DFT results

Q: What does r²SCAN give for RbMgAs (P4/nmm)?
A: The volume is 28.7 A^3/atom.

Task: estimate the PBE result for Mn4IrPt3 (#139).
Answer: maximum atomic magnetic moment μ_max 3.51 μ_B, volume magnetization μ0M 0.00 T, magnitude of the spin polarisation P at the Fermi energy 0.0 % and E(lowest non-FM order) − E(FM) -349 meV per magnetic atom

Q: What does PBE give for SrIrSi3 (#107)?
A: The net spin moment is 0.00 μB per atom.

Task: estimate the PBE result for Y3Sc3RuPd2 (P-62m).
Answer: net spin moment 0.00 μB per atom

Q: What does r²SCAN+rVV10 give for Tl3SrBr5 (#76)?
A: The formation energy per atom is -1.44 eV/atom.

Task: estimate the PBE result for Na(PF6)Ar (#216).
Answer: net spin moment 0.00 μB per atom

Task: estimate the r²SCAN result for FePdSb4 (#10).
Answer: net spin moment 0.00 μB per atom

Task: estimate the r²SCAN+U result for Cs3NiO2(O2)2 (#1).
Answer: formation energy per atom -1.11 eV/atom